Calculated properties

Within r²SCAN+U+rVV10, MnF₃ (manganese(III) fluoride) [P2₁2₁2₁] is found to have an enthalpy of formation of -2.69 eV/atom. In the lab, MnF3 (C2/c) shows a formation enthalpy of -1071 kJ/mol (298.15 K). ZrFeAl4 [P4/mmm] was studied in r²SCAN, where its G equals 83 GPa and its Young modulus equals 202 GPa. Within r²SCAN, RhTaHf₃ [I4mm] is found to have a magnetization M of 0.00 Bohr magnetons per atom. AgNaF₂ [P3m1] was studied in derived from G0W0@HSE06, where its band gap increase from HSE06 to G0W0 equals 1.71 eV. Within GGA-PBEsol, Al₃Fe₃Ba₃Li₅NaAs₈P [Pmmn] is found to have an enthalpy of formation of -0.69 eV/atom. VCu₃O₅ [P2/m] was studied in r²SCAN+U, where its V/N equals 10.5 Å3/atom. Within r²SCAN+U, the (110) face of alluaudite-type Na₂MnFe₂P₃O₁₂ is found to have a workfunction of 4.76 eV. Within r²SCAN, the (121) face of Mn₄Ge [I4/m] is found to have an E_surf of 1.42 J m⁻².